Simulation summary

formula, theory, remark, result
amorphous Si54La40B6 oxide, r2SCAN+rVV10, a learned potential made the glass; this method failed its lab check; its conductivities tend to be low, Allen-Feldman thermal conductivity at 300 K 0.637 W/(m·K); α(300 K) 0.321 mm²/s
amorphous La36Si34Al30 oxynitride with 15% N, r2SCAN+rVV10, a learned potential made the glass, Born effective charge averaged over Al atoms 2.69 e; Born effective charge averaged over La atoms 3.97 e; Born effective charge averaged over N atoms -2.37 e; Born effective charge averaged over O atoms -2.09 e; Born effective charge averaged over Si atoms 3.10 e